{"compound": "In3AlN4", "space_group": "P-43m, No. 215", "system": "(001) in-plane biaxial strain of +2%, no out-of-plane cell relaxation", "method": "HSE06", "computed lowest direct bandgap [eV]": 1.328}
{"compound": "HgZn3S2Te2", "space_group": "R3m, No. 160", "method": "HSE06", "computed lowest direct bandgap [eV]": 0.245}
{"compound": "SrMg2Ti2O7", "space_group": "Imm2, No. 44", "system": "12 GPa", "method": "GW (G₀W₀@PBE)", "computed lowest direct bandgap [eV]": 4.457}
{"compound": "GeCdZn5Se7", "space_group": "R3m, No. 160", "method": "HSE06", "computed lowest direct bandgap [eV]": 1.489, "hole conductivity effective mass (directional harmonic mean) [m0]": 0.463}
{"compound": "BeS", "space_group": "P-3m1", "method": "HSE06+D3(BJ)", "computed lowest direct bandgap [eV]": 5.782}
{"compound": "RbCdBiBr3Cl3", "space_group": "P1, No. 1", "method": "HSE06", "computed lowest direct bandgap [eV]": 4.665, "VRH shear modulus G [GPa]": 4.68, "polycrystalline Young's modulus (Hill) [GPa]": 12.46, "Poisson's ratio ν_H in the Hill approximation": 0.330, "v_L (polycrystal) [km/s]": 2.214, "aggregate shear-wave velocity V_S [km/s]": 1.115}
{"compound": "Sr2MgSe3", "space_group": "P-3m1, No. 164", "method": "DD-r2SCANH", "computed lowest direct bandgap [eV]": 4.026}
{"compound": "PbGe8Si3", "space_group": "P3m1, No. 156", "system": "4 GPa", "method": "r2SCAN50", "computed lowest direct bandgap [eV]": 1.769}